Simulation summary

formula	space group	case	theory	remark	ω_max(Γ) [cm⁻¹]
Hf3NbC4	Pm-3m	-	HSE03	without LO-TO splitting	604
Cs2H2FBr3	Fmm2	using the Cs2H2FCl3 cell parameters	DFT-HSE06	without LO-TO splitting	3134